Simulation summary

AgCuPt in P3m1
functional: PW91
density of states within about 0.2 eV of the Fermi level: 0.379 states/eV per atom
mean Fermi velocity: 8.252 10⁵ m/s

Ca2ScVO6 in I4/m, +2% biaxial strain in the (001) plane, other dimensions held
functional: r2SCAN+rVV10
mean electron effective mass: 1.04 electron masses

Zr4Sn2CN in P-3m1
functional: SCAN
remark: doubtful: it includes the strain energy of another functional's geometry
formation energy: -1.09 eV per atom

fluorite calcium difluoride, -0.75% uniaxial strain along [110]
functional: LDA
remark: doubtful: it includes the strain energy of another functional's geometry
energy relative to the unstrained cell: -1.199 meV/atom

MnFeNi in I4mm, +2.25% uniaxial strain along [001]
functional: PBE
remark: not the ground state
mean transverse strain: -0.621 %

W₄S₅Se₃ in Pm, Pm order with 45% unlike pairs
functional: r2SCAN0
calculated band gap: 2.14 eV

Co₂Au in P6₃/mmc, at 6 GPa
functional: SCAN
density of states within about 0.2 eV of the Fermi level: 0.861 states/eV per atom
spin polarisation near the Fermi level: -69.57 %
largest spin moment on one atom: 1.976 μB

Co₈Si₃Ge in Pm
functional: RPBE
net magnetic moment: 0.29 μB per atom

indium(III) hydride in R3̄c, on the lattice of RuH3
functional: PBE
mean distance to the nearest neighbour: 1.737 Å
mean distance from the In site to its 6 nearest neighbours: 1.916 Å

HfGeSi₄N₈ in Pm
functional: r2SCAN
calculated band gap: 3.26 eV

MgCd₂Se₃ in P6₃mc
functional: PET-OMAD-S+D3(BJ) (machine-learned potential)
volume: 26.6 Å³ per atom

LiHgH₂ in P4/mmm, at 10 GPa
functional: PET-MAD-S 1.6 (machine-learned potential)
volume: 10.0 Å³ per atom